First-principles data

Within HSE06 at r²SCAN's lattice, an interstitial H atom next to an interstitial H atom in polar orthorhombic hafnium(IV) oxide (space group Pca2_1, orthorhombic) (charge 0, C1 symmetry, local vibrational mode: the 3rd highest of 4, mainly a rattling of the whole H2 molecule) is found to have a harmonic vibrational frequency of 979 1/cm. The band of the Si-H stretch of SiH bonded to three Si (3 modes per cell) at the reacting site after the step Si-H* + MoO2Cl2 → Si-MoO2Cl* + HCl on H–Si(111) (one Si–H bond per surface Si) (cell area 1.2 nm²) was studied in rev-vdW-DF2 (remark: the product may have lower forms), where its intensity-weighted centroid of the harmonic frequencies equals 2095 1/cm. Within rev-vdW-DF2, the band of the O-H stretch of weakly hydrogen-bonded OH bonded to Si (the higher in wavenumber of 2 such; one mode per cell) at the reacting site after the step Hf-O-H* + HfCl4 → Hf-O-HfCl3* + HCl (earlier: HfCl4 binds at O-H and loses Cl as HCl, then H2O replaces the grafted group's Cl with OH, releasing HCl (three times)) on α-cristobalite SiO2(101) surface with 4.9 single silanol groups per nm² (cell area 1.6 nm²) (remark: such values missed their lab check in r2SCAN+rVV10; the product may have lower forms) is found to have a harmonic frequency of 3555 1/cm. Within RPBE at r²SCAN's lattice, Be substituting for Ga next to O substituting for N in GaN (gallium mononitride) (charge 0, C3v symmetry, local vibrational mode: the 2nd highest of 4, 2-fold degenerate, in a phonon gap) (remark: its lab check passed, but had no case like this) is found to have a harmonic vibrational frequency of 482 1/cm. Within GGA-PBEsol, the band of the rock of CH3 bonded to N (the 2nd highest in wavenumber of 3 such; 6 modes per cell) at the reacting site after the step Hf(NEtMe)4 → Hf(NEtMe)3* + NEtMe* on bare (0001) surface of β-Si3N4 (cell area 1.5 nm²) (remark: such values missed their lab check in r2SCAN+rVV10; the product may have lower forms) is found to have an intensity-weighted centroid of the harmonic frequencies of 1121 1/cm. C substituting for Al next to Y substituting for Al in corundum (aluminum(III) oxide) (charge +1, C1 symmetry, local vibrational mode: the 3rd highest of 3, mostly of atoms other than the defect's C) was studied in r²SCAN (remark: its lab check passed, but had no case like this), where its harmonic vibrational frequency equals 1058 1/cm. Within HSE06 at r²SCAN's lattice, an interstitial H atom in rutile tin(IV) oxide (space group P4_2/mnm, tetragonal) (charge +1, Cs symmetry, local vibrational mode: the 2nd highest of 3, a bend or wag of H across its bond to O) is found to have a harmonic vibrational frequency of 1166 1/cm. Within ωB97X-D3(BJ), gaseous CuClBr⁻ (singlet, anion of: bromochlorocopper) is found to have a vibrational wavenumber in the harmonic approximation (mode 1 out of 4, lowest first) of 95 1/cm, a vibrational wavenumber in the harmonic approximation (mode 2 out of 4, lowest first) of 96 1/cm, a vibrational wavenumber in the harmonic approximation (mode 3 out of 4, lowest first) of 220 1/cm and a vibrational wavenumber in the harmonic approximation (mode 4 out of 4, lowest first) of 367 1/cm. B on Si's site in Si2N2O (space group Cmc21) (charge -1, C1 symmetry, local vibrational mode: the highest of 3, mostly of atoms other than the defect's B, in a phonon gap) was studied in PBEsol at r²SCAN's lattice (remark: its lab check passed, but had no case like this), where its harmonic vibrational frequency equals 844 1/cm. gaseous TiClBr2⁻ (triplet, anion of: dibromochlorotitanium) was studied in ωB97X-D3(BJ), where its vibrational wavenumber in the harmonic approximation (mode 1 out of 6, lowest first) equals 59 1/cm, its vibrational wavenumber in the harmonic approximation (mode 2 out of 6, lowest first) equals 67 1/cm, its vibrational wavenumber in the harmonic approximation (mode 3 out of 6, lowest first) equals 90 1/cm, its vibrational wavenumber in the harmonic approximation (mode 4 out of 6, lowest first) equals 208 1/cm, its vibrational wavenumber in the harmonic approximation (mode 5 out of 6, lowest first) equals 292 1/cm and its vibrational wavenumber in the harmonic approximation (mode 6 out of 6, lowest first) equals 382 1/cm. Within HSE06 at r²SCAN's lattice, N substituting for P next to a P vacancy in InP (indium monophosphide) (charge +3, Cs symmetry, local vibrational mode: the 2nd highest of 3) is found to have a harmonic frequency calculated in the 64-atom host supercell with one k-point of 436 1/cm. Within RPBE at r²SCAN's lattice, an interstitial H atom in hexagonal lanthanum sesquioxide (space group P-3m1, trigonal) (charge +1, Cs symmetry, local vibrational mode: the highest of 3, mainly a stretch of O-H) (remark: the structure may be metastable in r2SCAN; rough, as the stretch pulls hard on its neighbours) is found to have a harmonic vibrational frequency of 3375 1/cm. Within HSE06 at r²SCAN's lattice, a native N interstitial in BN (boron nitride) (space group F-43m, cubic) (charge -1, D2d symmetry, local vibrational mode: the 2nd highest of 2, degenerate) is found to have a harmonic vibrational frequency of 1527 1/cm. Within PBEsol at r²SCAN's lattice, S substituting for As next to Si substituting for As in GaAs (gallium monoarsenide) (charge 0, Cs symmetry, local vibrational mode: the 2nd highest of 3) is found to have a harmonic frequency calculated in the 64-atom host supercell with one k-point of 395 1/cm. Ti substituting for Si next to a native C interstitial in 4H-carborundum (space group P6_3mc, hexagonal) (4H polytype, charge 0, Cs symmetry, local vibrational mode: the highest of 3, mainly a stretch of C-C) was studied in r²SCAN, where its harmonic vibrational frequency equals 1559 1/cm, its harmonic wavenumber ν̃ with the defect's carbon-12 atom replaced by carbon-13 equals 1525 1/cm and its harmonic LVM frequency ω with ¹³C instead of ¹²C at one neighbour 1.34 Å from the defect C atom equals 1535 1/cm. A Zn vacancy next to an interstitial H atom in InGaZnO4 (indium gallium zinc oxide) (space group P2/m, monoclinic) (Ga and Zn ordered in rows, charge -1, Cs symmetry, local vibrational mode: the 3rd highest of 3, a bend or wag of H across its bond to O) was studied in r²SCAN, where its harmonic vibrational frequency equals 764 1/cm and its harmonic wavenumber after ¹⁶O → ¹⁸O isotopic substitution of one oxygen atom 0.98 Å from the defect's hydrogen equals 760 1/cm.